LAK predicts that LaPdSi (P-6m2) (+2.4% uniaxial strain along [1-100], other dimensions held) has a density of states within about 0.2 eV of the Fermi level of 0.701 states/eV per atom, a mean Fermi velocity of 4.137 10⁵ m/s, an energy relative to the unstrained cell of 5.564 meV/atom and a uniaxial stress, positive in tension of 3.173 GPa.
PBEsol predicts that ordered VW0.5Mo0.5 (Fm-3m) (at 1.5 GPa) has a density of states within about 0.2 eV of the Fermi level of 0.707 states/eV per atom and a mean Fermi velocity of 6.351 10⁵ m/s.
MS-B86bl predicts that CaMgAu2 (P4/mmm) has a density of states within about 0.2 eV of the Fermi level of 0.393 states/eV per atom and a mean Fermi velocity of 8.385 10⁵ m/s.
r2SCAN predicts that ZrAgPdAl (F-43m) has a density of states within about 0.2 eV of the Fermi level of 0.383 states/eV per atom, a mean Fermi velocity of 4.972 10⁵ m/s, a Drude plasma energy (mean over directions) of 3.866 eV and a resistivity times mean free path, ρλ (mean over directions) of 17.61 10⁻¹⁶ Ω m².
TASK predicts that ordered In0.5Al1.5NSb (R3m) has a density of states within about 0.2 eV of the Fermi level of 0.102 states/eV per atom.
MS-B86bl gives TiGe (Cmcm) a density of states within about 0.2 eV of the Fermi level of 0.448 states/eV per atom.
LDA predicts that Ni4Au (R-3m) has a density of states within about 0.2 eV of the Fermi level of 1.653 states/eV per atom, a spin polarisation near the Fermi level of -75.85 % and a largest spin moment on one atom of 0.629 μB.
HSE06 gives Ru5IrNi3 (P31m) a density of states within about 0.2 eV of the Fermi level of 0.911 states/eV per atom.
HSE06 gives Zn (C2/m) a density of states within about 0.2 eV of the Fermi level of 0.155 states/eV per atom, a mean Fermi velocity of 15.08 10⁵ m/s and an energy relative to the hcp structure of 15.01 meV/atom.
rSCAN predicts that CoAuBi3 (P21/m) (+2% biaxial strain in the (001) plane) has a density of states within about 0.2 eV of the Fermi level of 0.577 states/eV per atom.
HSE06 gives Hf4AlP (I422) a density of states within about 0.2 eV of the Fermi level of 0.296 states/eV per atom.
LDA gives VTiCN (R3m) a density of states within about 0.2 eV of the Fermi level of 0.425 states/eV per atom and a mean Fermi velocity of 4.232 10⁵ m/s.
HSE06 gives VWRhPt (Pmmm) (+1.5% shear strain between [100] and [001]) a density of states within about 0.2 eV of the Fermi level of 0.387 states/eV per atom, a mean Fermi velocity of 7.352 10⁵ m/s, an energy relative to the unstrained cell of 1.843 meV/atom and a shear stress of 2.774 GPa.
r²SCAN+D3(BJ)-ATM gives Nb5In (P4/mmm) (+2.4% biaxial strain in the (001) plane) a density of states within about 0.2 eV of the Fermi level of 0.721 states/eV per atom, an energy relative to the unstrained cell of 17.24 meV/atom and a mean in-plane stress, positive in tension of 6.150 GPa.
optB86b-vdW gives BaMgAu (P4/nmm) a density of states within about 0.2 eV of the Fermi level of 0.747 states/eV per atom.
r²SCAN+SOC predicts that ordered Ta0.5Nb0.5W0.5Mo0.5 (I4/mmm) (-0.5% biaxial strain in the (001) plane) has a density of states within about 0.2 eV of the Fermi level of 0.628 states/eV per atom, an energy relative to the unstrained cell of 1.068 meV/atom and a mean in-plane stress, positive in tension of -2.024 GPa.
PBEsol predicts that HfAuCu4 (F-43m) has a density of states within about 0.2 eV of the Fermi level of 0.526 states/eV per atom.
PBEsol predicts that InMnVBr6 (P312) has a density of states within about 0.2 eV of the Fermi level of 0.631 states/eV per atom, a spin polarisation near the Fermi level of 99.97 % and a largest spin moment on one atom of 4.358 μB.
PBEsol predicts that LaNiO4 (P-1) has a density of states within about 0.2 eV of the Fermi level of 0.520 states/eV per atom, a spin polarisation near the Fermi level of -78.68 % and a largest spin moment on one atom of 0.517 μB.
LDA predicts that LaYGa2In2 (P-3m1) has a density of states within about 0.2 eV of the Fermi level of 0.512 states/eV per atom.
HSE06 gives SrMgSn2Al (I-4m2) a density of states within about 0.2 eV of the Fermi level of 0.294 states/eV per atom.
r2SCAN predicts that ordered Sr0.5Ca0.5IrFeGe2 (C222) has a density of states within about 0.2 eV of the Fermi level of 0.549 states/eV per atom, a spin polarisation near the Fermi level of -8.91 % and a largest spin moment on one atom of 2.802 μB.
HSE06 predicts that NbRh2Hg (I4/mmm) (-1% biaxial strain in the (001) plane) has a density of states within about 0.2 eV of the Fermi level of 0.339 states/eV per atom, a mean Fermi velocity of 7.073 10⁵ m/s, an energy relative to the unstrained cell of 2.226 meV/atom and a mean in-plane stress, positive in tension of -2.396 GPa.
r2SCAN predicts that Pb2CuO2F2 (I4/mmm) (on the lattice of Ba2CuO2F2) has a density of states within about 0.2 eV of the Fermi level of 0.138 states/eV per atom.